DFT results

We ran DFT-LDA on a 3-layer stack of GaS in AbbA BccB AbbA stacking (stacking order: bottom → top, anions: uppercase) (remark: not checked against measurements) and found that its mean electrostatic potential at layer 2's atoms minus layer 1's (from the bottom) is -18.9 mV and its mean electrostatic potential at layer 3's atoms minus layer 2's (from the bottom) is 18.9 mV.

When polar orthorhombic (Pca21) ZrO$_{2}$ with Ba on 3.12% of the cation sites and compensating vacancies on 1.56% of the O sites ((111) layer under equibiaxial strain of -2%, one Zr$_{31}$BaO$_{63}$ special quasi-random cell, domain-wall-free switching with interchange of spacer and polar sublayers) is calculated with r2SCAN+rVV10 (remark: not checked against measurements), the switching barrier is 47.3 meV per formula unit, the energy of the reversed state relative to the start, with the dopants left in place is 42.6 meV per formula unit, the spontaneous polarization (half the charge switched along c) is 50.8 μC/cm² and the spontaneous polarization (normal to the film) is 30.3 μC/cm².

When the gas-phase ion-pair formation e⁻ + Hf(MeCp)Me → Hf(MeCp)⁺ + CH3⁻ + e⁻ is calculated with r2SCAN-D4//ωB97X-D3(BJ) (remark: not checked against measurements; a ground state's spin is unsure), the thermochemical threshold energy at 0 K is 8.90 eV.

When CCHCHCO(ads) → CHCHC(ads) + CO(ads) on Rh(111) is calculated with RPBE//rev-vdW-DF2 (remark: not checked against measurements), the reaction energy (each species adsorbed separately) is -0.56 eV.

We ran CCSD(T)//ωB97X-D3(BJ) on the gas-phase dissociative ionization e⁻ + MoH2Cl4 → MoHCl4⁺ (rearranged) + H + 2 e⁻ (remark: not checked against measurements; some of this molecule's thresholds have a large triples correction; the neutral has a lower form) and found that its thermochemical threshold energy at 0 K is 9.81 eV.

We ran transition-state theory on rev-vdW-DF2//r2SCAN+rVV10 on the reaction O-H* + Ru(EtCp)2 → O-Ru(EtCp)* + EtCpH (Ru(EtCp)2 = bis(ethylcyclopentadienyl)ruthenium) on non-crystalline HfO$_{2}$ with 6.7 surface OH groups per square nanometer (1.19 nm² supercell, gas pressure 10 Pa) (remark: this method missed its lab check on sticking probabilities; crowded by its periodic images; one patch of a glass that a learned potential made) and found that its log10 of the net rate per site in s⁻¹, ignoring competing reactions (150 °C) is -12.7, its log10 of the net rate per site in s⁻¹, ignoring competing reactions (250 °C) is -10.2, its log10 of the net rate per site in s⁻¹, ignoring competing reactions (350 °C) is -8.8 and its log10 of the net rate per site in s⁻¹, ignoring competing reactions (450 °C) is -7.8.

When Si-site Cd in low quartz (SiO$_{2}$) (ground-state configuration in each charge state) is calculated with HSE (remark: not checked against measurements), the lowest principal value of the elastic dipole (positive if it expands the crystal) (charge -2, Fermi level at the valence band top) is 0.4 eV, the middle principal value of the elastic dipole (positive if it expands the crystal) (charge -2, Fermi level at the valence band top) is 2.5 eV and the highest principal value of the elastic dipole (positive if it expands the crystal) (charge -2, Fermi level at the valence band top) is 11.1 eV.

We ran r²SCAN on an O atom (bonded to 2 In and 1 Zn; 3.12 Å from the defect) at interstitial H (charge -1; as a hydroxyl; nearest metals Zn at 2.4 Å, In at 2.6 Å, In at 3.0 Å, Ga at 3.2 Å and Ga at 3.2 Å) in amorphous InGaZnO4 of low density (5.24 g/cm³) (remark: not checked against measurements; a learned potential made the glass; metals trap two of the electrons, and in HSE06 such forms are almost never as stable as charge +1; includes a lasting rearrangement of the glass; without the cell's charged background, about 0.2 eV higher per unit of positive charge; with the core hole its sign may differ) and found that its initial-state O 1s binding-energy shift (relative to its element's mean in the defect-free film) is -0.44 eV and its initial-state O 1s binding-energy shift (relative to the same atom without the defect) is 0.10 eV.